{"formula": "LaAgSeTe", "sg": "R-3m, No. 166", "xc": "GGA-PBEsol", "effective mass of electrons [m₀]": 0.35}
{"formula": "Zr2SnS2Se4", "sg": "P3m1, No. 156", "xc": "rVV10", "remark": "doubtful: the gap is so narrow that the bands may be inverted", "effective mass of electrons [m₀]": 0.48}
{"formula": "paraelectric LiNbO3", "xc": "HSE", "effective mass of electrons [m₀]": 0.59}
{"formula": "Ba2CaB6O12", "sg": "R-3, No. 148", "xc": "mBEEF", "effective mass of electrons [m₀]": 0.59}
{"formula": "C2I4O2Pt2", "sg": "C2/c", "xc": "rev-vdW-DF2", "remark": "doubtful", "effective mass of electrons [m₀]": 2.40}
{"formula": "Zr4N2O5", "sg": "I4cm", "xc": "r²SCAN", "effective mass of electrons [m₀]": 0.83}
{"formula": "C4HN5", "sg": "P2_1/c, No. 14", "xc": "r2SCAN+D3(BJ)", "effective mass of electrons [m₀]": 2.49}
{"formula": "AsS2", "sg": "C2/m, No. 12", "xc": "rev-vdW-DF2", "effective mass of electrons [m₀]": 0.45}
{"formula": "ZrTiPd2Si2", "sg": "R3m, No. 160", "case": "+2.4% biaxial strain in the (11-20) plane", "xc": "AM05", "remark": "doubtful", "effective mass of electrons [m₀]": 1.10}
{"formula": "BaP2O4H4", "sg": "Ccce, No. 68", "case": "-1% uniaxial strain along [001]", "xc": "MS-B86bl", "effective mass of electrons [m₀]": 0.74}
{"formula": "2H-ScCuO2", "sg": "P63/mmc", "xc": "GLLB-SC", "effective mass of electrons [m₀]": 0.74}
{"formula": "B8 BaO", "case": "-1% biaxial strain in the (10-10) plane", "xc": "GGA-PBEsol", "remark": "doubtful", "effective mass of electrons [m₀]": 0.52, "expt.": "unstrained BaO (phase not stated): electron mass = 0.59 m_e (600 K, Hall mobility)"}
{"formula": "InScBrI3", "sg": "P1, No. 1", "xc": "r2SCAN+rVV10", "effective mass of electrons [m₀]": 2.69}
{"formula": "Cs2ZrBr5Cl", "sg": "I4mm, No. 107", "xc": "GGA-PBEsol", "remark": "doubtful", "effective mass of electrons [m₀]": 1.45}
{"formula": "Y4Hf3Zr3O18", "sg": "Cm, No. 8", "xc": "HSE", "remark": "doubtful", "effective mass of electrons [m₀]": 0.91}
{"formula": "SnCl3Br", "sg": "Pmn21", "case": "at 2 GPa", "xc": "r2SCAN+D3(BJ)", "effective mass of electrons [m₀]": 0.64}
{"formula": "GaSeTe", "sg": "P1", "xc": "HISS", "remark": "doubtful", "effective mass of electrons [m₀]": 0.36}
{"formula": "Pb3Sn2O7", "sg": "R-3c, No. 167", "xc": "LDA", "effective mass of electrons [m₀]": 1.21}
{"formula": "WMoTe4", "sg": "Amm2, No. 38", "xc": "rev-vdW-DF2", "remark": "doubtful", "effective mass of electrons [m₀]": 0.50}
{"formula": "KF5", "sg": "I41/amd", "xc": "HSE", "effective mass of electrons [m₀]": 0.47}
{"formula": "C14H14I6Sn", "sg": "Cc, No. 9", "xc": "HSE", "effective mass of electrons [m₀]": 0.51}
{"formula": "Pb5Se4Te", "sg": "P6_3/mmc, No. 194", "xc": "r²SCAN", "effective mass of electrons [m₀]": 0.23}
{"formula": "UNiCu4", "sg": "F-43m, No. 216", "xc": "r²SCAN", "remark": "doubtful: the gap is so narrow that the bands may be inverted", "effective mass of electrons [m₀]": 7.64}
{"formula": "SiGeO4", "sg": "Cmmm, No. 65", "xc": "GGA-PBEsol", "effective mass of electrons [m₀]": 0.34}
{"formula": "chalcopyrite CdSnP2", "case": "+2% biaxial strain in the (100) plane, other dimensions held", "xc": "r²SCAN", "effective mass of electrons [m₀]": 0.06, "expt.": "unstrained CdSnP2 (chalcopyrite, I-42d): electron mass = 0.036 m_e (300 K)"}
{"formula": "Mg2SnSiAs4", "sg": "I-4, No. 82", "xc": "GGA-PBEsol", "effective mass of electrons [m₀]": 0.09}
{"formula": "RbSeO2F", "sg": "P2_1/m, No. 11", "case": "+1.6% biaxial strain in the (001) plane, other dimensions held", "xc": "GGA-PBEsol", "remark": "doubtful", "effective mass of electrons [m₀]": 1.16}
{"formula": "Cs2YScSe4", "sg": "P-3m1", "xc": "GGA-PBEsol", "effective mass of electrons [m₀]": 0.54}
{"formula": "CdZn5Se2Te4", "sg": "P3m1", "xc": "GGA-PBEsol", "effective mass of electrons [m₀]": 0.08}
{"formula": "Sr2CdZnO2Te2", "sg": "P3m1, No. 156", "xc": "LAK", "effective mass of electrons [m₀]": 0.25}
{"formula": "Ag2MgGeSe3Te", "sg": "Cm, No. 8", "xc": "r²SCAN", "effective mass of electrons [m₀]": 0.10}
{"formula": "AgC2N3", "sg": "Pnma, No. 62", "case": "at 8 GPa", "xc": "r²SCAN", "remark": "doubtful", "effective mass of electrons [m₀]": 0.71}